First-principles data

Cd7ZnSe5Te3 (Pm), As substituting for Se (site 2 of 5), 1 in 10 / r2SCAN+rVV10 (remark: doubtful: it includes the strain energy of another functional's geometry) / ΔE_sub 1.95 eV
SnHgSe2 (R3m, #160), two-dimensional (2D) nanosheet, 1L / r2SCAN+D3(BJ) (remark: doubtful) / E_vac − E_CBM 4.32 eV
Cd2SeTe(010) surface (Pmc2_1, #26), slab thickness = 7.7 Å / HSE12s+SOC (remark: doubtful: it includes the strain energy of another functional's geometry) / surface energy per unit area 0.23 J m-2
MgZrAu6 (C2/m, #12), Ti_Zr center, 1/4 substitution / PET-OMat-S (machine-learned potential) / ΔE_sub 0.72 eV
Sn5Te6 (C2/m, #12) / DFT-PBEsol / density of states within about 0.4 eV of the Fermi energy 0.488 states/eV per atom
Ag3Cu7 (P4/mmm, #123) / PET-OMAD-S (machine-learned potential) / formation energy from the elements 0.04 eV atom⁻¹
SrIn5 (F-43m, #216), neutral In_i center, 24-atom supercell / rev-vdW-DF2 / density of states within about 0.4 eV of the Fermi energy 0.488 states/eV per atom
CaZn4Al2 (I4/mmm, #139), neutral N_i center, 28-atom supercell / HSE03 / density of states within about 0.4 eV of the Fermi energy 0.297 states/eV per atom
In5PAs4 (Imm2), (010) surface, 10.7 Å film / DFT-HSE06 / surface energy per unit area 0.55 J m-2
LaAg2Zn2(100) surface (I4/mmm, #139), slab thickness = 8.5 Å / r2SCAN+SOC / surface energy per unit area 0.95 J m-2
BaPdNiZn (R3m, #160) / N12 / density of states within about 0.4 eV of the Fermi energy 0.510 states/eV per atom
SnGe8Si3 (Pm), neutral Ge vacancy (site 5 of 8), 24-atom cell, from the pure elements / PET-MAD-S 1.6 (machine-learned potential) (remark: doubtful: a label or description may not fit the structure that was computed) / formation enthalpy 1.68 eV
Co2Sb3 (R-3c, #167), neutral N_i center, in the cobalt-rich limit, using a cell of 30 atoms / DFT (LDA) (remark: doubtful: it includes the strain energy of another functional's geometry) / formation enthalpy 1.09 eV
Sn2GeSi (P-6m2), neutral Sn vacancy (next to 3 Ge and 1 Sn), 32-atom cell / DFT-r2SCAN / density of states within about 0.4 eV of the Fermi energy 0.169 states/eV per atom
Ba3CaRu2O9 (P63/mmc) / Hartree-Fock (remark: not the ground state) / highest spin magnetic moment among all atomic sites 2.243 μ_B
BeHgS2 (R3m, #160), Ga_Hg center, 1/13 substitution / DFT-r2SCAN / calculated maximum gap around the Fermi energy 1.234 eV / calculated energy gap between occupied and unoccupied states 0.000 eV
Y3Cu(110) surface (P4/mmm, #123), slab thickness = 12.2 Å / DFT-HSE06 / density of states within about 0.2 eV of the Fermi energy 1.209 states/eV per atom
YNi2Al2(100) surface (I4/mmm, #139), slab thickness = 4.0 Å / DFT-PBEsol / work function Φ 3.91 eV
InGa2BNP3 (P1) / PBEsol+D3(BJ) (remark: doubtful: it includes the strain energy of another functional's geometry) / alloy formation enthalpy from the Cm parent compounds Ga3BNP3 and In3BNP3 26.86 meV atom⁻¹
RbBS2, film, in (11-20) orientation,, roughly 8 Å in thickness, outermost Rb sites occupied by Cs / sX-LDA / E_vac − E_CBM 1.17 eV
Au2ZnAl2(010) surface (Pmmn, #59), slab thickness = 6.5 Å / DFT-HSE06 (remark: doubtful) / density of states within about 0.2 eV of the Fermi energy 0.202 states/eV per atom
CaY2Cu2Al7 (R-3m, #166), Ga_Al center (6-fold site), 1/28 substitution / DFT-PBEsol / density of states within about 0.4 eV of the Fermi energy 0.406 states/eV per atom
Cs6K4CuAgSb4 (P2/m, #10) / DFT-PBEsol / formation energy from the elements -0.40 eV atom⁻¹
Ca3PdIn3Sn2 (P-62m), (10-10) surface, 19.6 Å film / SevenNet-l3i5 (machine-learned potential) / surface energy per unit area 0.50 J m-2